- Cs<sub>2</sub>NiCl<sub>5</sub> (I4mm), neutral vacancy on the cesium sublattice, 32-atom cell: r2SCAN meta-GGA net μ<sub>spin</sub> per cell 3 Bohr magnetons, largest single-site spin moment (m<sub>max</sub>) 0.787 Bohr magnetons